Simulation summary

r²SCAN predicts that S on C's site next to interstitial H in C (space group Fd-3m) (in its lowest form at each charge) has a minimum principal component of the elastic dipole tensor for q = 0 (positive = expansive) of 17.0 eV, a middle principal value of the elastic dipole tensor Pij at q = 0 (positive = expands the crystal) of 24.6 eV and a highest principal component of the elastic dipole tensor, P_max (charge state 0, positive for expansion of the host) of 49.2 eV.
HSE gives the hydrogen–tantalum complex (H_{i}–Ta_{Hf}) in monoclinic HfO2 (energetically preferred configuration in each charge state) (remark: not checked against measurements) a minimum principal component of the elastic dipole tensor for q = 0 (positive = expansive) of -5.6 eV, a middle principal value of the elastic dipole tensor Pij at q = 0 (positive = expands the crystal) of -1.8 eV and a highest principal component of the elastic dipole tensor, P_max (charge state 0, positive for expansion of the host) of 0.1 eV.
DD-r2SCAN predicts that the sulfur–gallium complex (S_{O}–Ga_{Si}) in alpha-quartz SiO2 (space group No. 154) (energetically preferred configuration in each charge state) (remark: not checked against measurements) has a lowest diagonal component of the elastic dipole tensor in its principal axes, for charge state -1 and a Fermi level at the valence band edge (positive if it swells the crystal) of 3.2 eV, a P2 (principal elastic dipole components ordered P1 ≤ P2 ≤ P3, positive = expansive), q = -1, EF = E_VBM of 5.4 eV and a largest principal value of the elastic dipole tensor in charge state -1 with the Fermi level at the VBM (positive for lattice expansion) of 13.0 eV.
HSE gives the nitrogen–calcium complex (N_{O}–Ca_{Zr}) in monoclinic ZrO2 (space group No. 14) (energetically preferred configuration in each charge state) (remark: not checked against measurements) a lowest diagonal component of the elastic dipole tensor in its principal axes, for charge state +3 and a Fermi level at the valence band edge (positive if it swells the crystal) of 11.1 eV, a P2 (principal elastic dipole components ordered P1 ≤ P2 ≤ P3, positive = expansive), q = +3, EF = E_VBM of 24.7 eV and a largest principal value of the elastic dipole tensor in charge state +3 with the Fermi level at the VBM (positive for lattice expansion) of 26.6 eV.
HSE predicts that the nitrogen–arsenic complex (N_{C}–As_{Si}) in 4H-SiC (energetically preferred configuration in each charge state) (remark: not checked against measurements) has a lowest diagonal component of the elastic dipole tensor in its principal axes, for charge state +1 and a Fermi level at the valence band edge (positive if it swells the crystal) of -3.1 eV, a P2 (principal elastic dipole components ordered P1 ≤ P2 ≤ P3, positive = expansive), q = +1, EF = E_VBM of 1.9 eV and a largest principal value of the elastic dipole tensor in charge state +1 with the Fermi level at the VBM (positive for lattice expansion) of 14.1 eV.
DD-r2SCAN gives the calcium–carbon complex (Ca_{Al}–C_{O}) in corundum (Al2O3) (energetically preferred configuration in each charge state) (remark: not checked against measurements) a lowest diagonal component of the elastic dipole tensor in its principal axes, for charge state +1 and a Fermi level at the valence band edge (positive if it swells the crystal) of 22.1 eV, a P2 (principal elastic dipole components ordered P1 ≤ P2 ≤ P3, positive = expansive), q = +1, EF = E_VBM of 27.1 eV and a largest principal value of the elastic dipole tensor in charge state +1 with the Fermi level at the VBM (positive for lattice expansion) of 43.4 eV.
DD-r2SCAN gives the tungsten–scandium complex (W_{Hf}–Sc_{Hf}) in HfZrO4 (space group No. 7) (chemically ordered alloy, most stable configuration at every charge state) (remark: the supercell may bias an open shell's anisotropy; not checked against measurements) a minimum principal component of the elastic dipole tensor for q = 0 (positive = expansive) of -7.5 eV, a middle principal value of the elastic dipole tensor Pij at q = 0 (positive = expands the crystal) of -5.3 eV and a highest principal component of the elastic dipole tensor, P_max (charge state 0, positive for expansion of the host) of -3.8 eV.
DD-r2SCAN predicts that the nitrogen–gallium complex (N_{i}–Ga_{Al}) in wurtzite AlN (energetically preferred configuration in each charge state) (remark: not checked against measurements) has a lowest diagonal component of the elastic dipole tensor in its principal axes, for charge state +2 and a Fermi level at the valence band edge (positive if it swells the crystal) of 10.4 eV, a P2 (principal elastic dipole components ordered P1 ≤ P2 ≤ P3, positive = expansive), q = +2, EF = E_VBM of 11.5 eV and a largest principal value of the elastic dipole tensor in charge state +2 with the Fermi level at the VBM (positive for lattice expansion) of 33.5 eV.
r²SCAN gives the gallium–gold complex (Ga_{Si}–Au_{Si}) in diamond cubic Si (space group No. 227) (energetically preferred configuration in each charge state) (remark: the spin is unsure) a minimum principal component of the elastic dipole tensor for q = 0 (positive = expansive) of -2.3 eV, a middle principal value of the elastic dipole tensor Pij at q = 0 (positive = expands the crystal) of 7.0 eV and a highest principal component of the elastic dipole tensor, P_max (charge state 0, positive for expansion of the host) of 7.0 eV.
r²SCAN gives the vacancy–nitrogen complex (V_{La}–N_{O}) in rhombohedral LaAlO3 (space group No. 167) (energetically preferred configuration in each charge state) (remark: rough, as the host's stress is far from linear; not checked against measurements) a lowest diagonal component of the elastic dipole tensor in its principal axes, for charge state +2 and a Fermi level at the valence band edge (positive if it swells the crystal) of 2.9 eV, a P2 (principal elastic dipole components ordered P1 ≤ P2 ≤ P3, positive = expansive), q = +2, EF = E_VBM of 6.0 eV and a largest principal value of the elastic dipole tensor in charge state +2 with the Fermi level at the VBM (positive for lattice expansion) of 14.2 eV.
DD-r2SCAN gives Ca on Ga's site next to Sn on Ga's site in wurtzite GaN (space group P63mc) (in its lowest form at each charge) (remark: not checked against measurements) a minimum principal component of the elastic dipole tensor for q = 0 (positive = expansive) of 18.1 eV, a middle principal value of the elastic dipole tensor Pij at q = 0 (positive = expands the crystal) of 24.3 eV and a highest principal component of the elastic dipole tensor, P_max (charge state 0, positive for expansion of the host) of 24.6 eV.
r²SCAN gives the titanium–aluminum complex (Ti_{Hf}–Al_{Si}) in zircon-type HfSiO4 (energetically preferred configuration in each charge state) (remark: not checked against measurements) a lowest diagonal component of the elastic dipole tensor in its principal axes, for charge state -1 and a Fermi level at the valence band edge (positive if it swells the crystal) of -4.3 eV, a P2 (principal elastic dipole components ordered P1 ≤ P2 ≤ P3, positive = expansive), q = -1, EF = E_VBM of -3.8 eV and a largest principal value of the elastic dipole tensor in charge state -1 with the Fermi level at the VBM (positive for lattice expansion) of 5.8 eV.
DD-r2SCAN predicts that the oxygen–aluminum complex (O_{i}–Al_{Ge}) in Ge-I (energetically preferred configuration in each charge state) has a lowest diagonal component of the elastic dipole tensor in its principal axes, for charge state -1 and a Fermi level at the valence band edge (positive if it swells the crystal) of 3.9 eV, a P2 (principal elastic dipole components ordered P1 ≤ P2 ≤ P3, positive = expansive), q = -1, EF = E_VBM of 3.9 eV and a largest principal value of the elastic dipole tensor in charge state -1 with the Fermi level at the VBM (positive for lattice expansion) of 13.9 eV.
r²SCAN gives chromium at the aluminum position (Cr_{Al}) in zinc-blende AlAs (energetically preferred configuration in each charge state) (remark: not checked against measurements) a minimum principal component of the elastic dipole tensor for q = 0 (positive = expansive) of -1.9 eV, a middle principal value of the elastic dipole tensor Pij at q = 0 (positive = expands the crystal) of -1.4 eV and a highest principal component of the elastic dipole tensor, P_max (charge state 0, positive for expansion of the host) of 4.3 eV.
DD-r2SCAN gives the silicon–calcium complex (Si_{Ga}–Ca_{Ga}) in monoclinic Ga2O3 (energetically preferred configuration in each charge state) (remark: the supercell may bias an open shell's anisotropy; not checked against measurements) a lowest diagonal component of the elastic dipole tensor in its principal axes, for charge state +1 and a Fermi level at the valence band edge (positive if it swells the crystal) of 6.3 eV, a P2 (principal elastic dipole components ordered P1 ≤ P2 ≤ P3, positive = expansive), q = +1, EF = E_VBM of 10.4 eV and a largest principal value of the elastic dipole tensor in charge state +1 with the Fermi level at the VBM (positive for lattice expansion) of 15.2 eV.
HSE gives an interstitial potassium atom (K_{i}) in alpha-quartz GeO2 (space group No. 152) (minimum-energy geometry along the jump path) (remark: not checked against measurements) a lowest diagonal component of the elastic dipole tensor in its principal axes, for charge state +1 and a Fermi level at the valence band edge (positive if it swells the crystal) of 2.1 eV, a P2 (principal elastic dipole components ordered P1 ≤ P2 ≤ P3, positive = expansive), q = +1, EF = E_VBM of 4.4 eV and a largest principal value of the elastic dipole tensor in charge state +1 with the Fermi level at the VBM (positive for lattice expansion) of 12.1 eV.